First-principles data

Ti4TaC5 (space group I4/m), at 5 GPa by WC => density of states within about 0.2 eV of the Fermi energy 0.223 states/eV per atom
Ti6AgSe8 (space group R-3, rhombohedral) by r²SCAN => elastic stiffness c33 117.1 GPa, elastic stiffness c44 6.24 GPa, polycrystalline Poisson's ratio ν (Hill average) 0.422, longitudinal sound speed in the polycrystalline material 3.606 km/s, polycrystalline transverse sound velocity 1.328 km/s, ΘD (elastic) 160.2 K
TaMnRhPt (space group Pmmm, orthorhombic), ↑↑ spin arrangement by PBEsol+SOC => total magnetic moment per atom 0.53 Bohr magnetons per atom
UAsS (space group P4/nmm, tetragonal) by r²SCAN (remark: doubtful) => elastic stiffness c44 55.29 GPa, polycrystalline Poisson's ratio ν (Hill average) 0.234, longitudinal sound speed in the polycrystalline material 4.286 km/s, polycrystalline transverse sound velocity 2.527 km/s, ΘD (elastic) 300.5 K
AgInTeS (space group I2_12_12_1, orthorhombic), +1% uniaxial deformation along [100] by HSE06@PBE => calculated minimum direct band gap 1.063 eV
Zr4RuRh (space group P4/mmm, tetragonal) by PET-OMat-S (machine-learned potential) => GH 53.46 GPa, isotropic Young's modulus in the Voigt–Reuss–Hill (VRH) scheme 141.3 GPa, elastic stiffness c11 223.2 GPa, elastic stiffness c12 98.09 GPa, elastic stiffness c13 91.07 GPa, elastic stiffness c33 187.0 GPa
YCoAl4 (space group Cmcm, orthorhombic) by r²SCAN => density of states within about 0.4 eV of the Fermi energy 0.357 states/eV per atom
Cd2ZnSe2Te (space group P3m1, trigonal) by HSE06 => onset of the high-absorption region (α ≥ 10/μm) 3.006 eV, reflectance at 589 nm 21.94 %, index of refraction n for 589 nm light 2.747, k (589 nm) 0.188, index of refraction n for 193 nm light 1.785, k (193 nm) 2.072